When the reaction Zn-O-H* + TiCl4 → Zn-O-TiCl3* + HCl (next cycle's ligand exchange; following O-H* + ZnMe2 → O-ZnMe* + CH4 and then O-ZnMe* + H2O → O-Zn(OH)* + CH4; the grafted Zn is bonded to one O and one OH of the surface) on α-cristobalite SiO<sub>2</sub>(101) surface with 4.9 single silanol groups/nm² (lateral cell size 1.63 nm²) is calculated with HSE06-D3(BJ)//r²SCAN+rVV10, the calculated E<sub>gap</sub> (thin slab, incl. surface states, before reaction) is 6.74 eV, the ε<sub>HOMO</sub> of the starting slab relative to the vacuum level is -8.38 eV and the lowest unoccupied energy level of the starting slab with respect to vacuum is -1.64 eV.
When the reaction GeH3SiH3(g) + H* → SiH3* + GeH4(g) (exchange with a surface group; the molecule's Si atom gives one of its own H atoms to the leaving group, and takes the surface's) at a surface Si atom on H-covered Si(111) (1.15 nm² cell) is calculated with HSE06-D3(BJ)//r²SCAN+rVV10 (remark: its k-points omit Γ, so the gap may be too wide), the calculated E<sub>gap</sub> (thin slab, incl. surface states, before reaction) is 1.68 eV, the ε<sub>HOMO</sub> of the starting slab relative to the vacuum level is -5.24 eV, the lowest unoccupied energy level of the starting slab with respect to vacuum is -3.56 eV, the calculated band gap of the thin slab at the transition state (surface states included) is 1.68 eV, the calculated band gap of the thin slab after the reaction step (surface states included, any gas-phase product removed) is 1.68 eV and the position of the slab's highest filled level on the vacuum scale following the reaction and release of any volatile product is -5.23 eV.
When the etch step (*N)2(*NH)SiF + CHF3(g) → (*N)2SiF2 + *NH(CHF2) (CHF3 breaking the Si-N back bond (to *NH)) on amorphous Si3N4 with 4.3 F and 4.3 NH per nm² (at the Si that starts bonded to F at 1.59, N at 1.69, N at 1.80 and N at 1.84 Å, whose 1.69 Å bond breaks, 1.16 nm² cell) is calculated with HSE06-D3(BJ)//r²SCAN+rVV10 (remark: one patch of a glass that a learned potential made; one site of one small amorphous model; the surface is metastable, as it has a lower form), the calculated electronic gap of the starting thin slab model, counting surface states is 4.97 eV, the position of the slab's highest filled level prior to reaction, with the vacuum level set to zero is -6.93 eV and the pre-reaction lowest unoccupied energy level of the slab with respect to vacuum is -1.96 eV.
We ran HSE06-D3(BJ)//r²SCAN+rVV10 on the etch step (*Ge)2(*GeF)GeF + H2O(g) + H2O(g) → (*Ge)2(*GeF)Ge(OH) + HF(g) + H2O(g) (H2O replacing F, with a second H2O as the proton's relay) on F-terminated Ge(100)-(2×1) (one F per dimer atom) (1.28 nm² slab model) (remark: its k-points omit Γ, so the gap may be too wide) and found that its calculated electronic gap of the starting thin slab model, counting surface states is 1.75 eV, its position of the slab's highest filled level prior to reaction, with the vacuum level set to zero is -7.59 eV, its pre-reaction lowest unoccupied energy level of the slab with respect to vacuum is -5.84 eV, its calculated band gap E<sub>g</sub> of the thin slab after reaction (surface states included, any gas-phase product removed) is 1.74 eV, its highest occupied orbital energy ε<sub>HOMO</sub> of the slab relative to E<sub>vac</sub> (post-step, any volatile product removed) is -7.20 eV and its lowest unoccupied energy level of the slab relative to vacuum after the reaction step and removal of any gaseous product is -5.46 eV.